Computed values

compound	space group	case	theory	remark	result
HfN6NbTi4	Pm	neutral boron interstitial defect (B_i), supercell size: 24 atoms, reference: pure elements	rev-vdW-DF2	doubtful: it includes the strain energy of another functional's geometry	energy of formation 5.67 eV
CdCl2-type CdBr2	R-3m	sheet, 2 layers	r2SCAN+D3(BJ)	-	energy of cleavage 0.20 J m-2
Pb7SSe4Te2	C2/m	neutral hydrogen interstitial defect (H_i), 42-atom host supercell	HSE06	-	theoretical largest spacing between adjacent energy levels near the Fermi level 0.814 eV; theoretical gap between the highest occupied and lowest unoccupied levels 0.000 eV
FeRh2S4	I41/amd	In substituting for Fe, 1 in 4	HSE06	doubtful: the cell isn't fully relaxed	density of states N(E) averaged over approximately EF ± 0.4 eV 0.223 states/eV per atom; spin polarisation in the vicinity of the Fermi level -68.59 %; net magnetic moment of the simulation cell (spin only) 11.07 μB; maximum local spin moment 3.529 μB